Computed values

| Crystal | Symmetry | Case | Functional | Theoretical bandgap [eV] |
|---|---|---|---|---|
| C2H2N2O | #62 | under 4 GPa pressure | LDA | 3.28 |